{"compound": "CdHg3ZnS5", "space_group": "Cm", "system": "neutral H interstitial, 30-atom cell", "method": "DFT-r2SCAN", "computed HOMO-LUMO gap [eV]": 0.000}
{"compound": "SbNbSe4", "space_group": "C2/m, No. 12", "method": "DFT-PBEsol", "average DOS within approximately ±0.4 eV of the Fermi level [states/eV per atom]": 0.318}